Computed values

| compound | symmetry | theory | remark | E_mix (ref. AgGaO2 and AgAlO2, both R-3m) [meV atom⁻¹] |
|---|---|---|---|---|
| Ag2AlGaO4 | P2/m | LAK | doubtful: it includes the strain energy of another functional's geometry | 7.702 |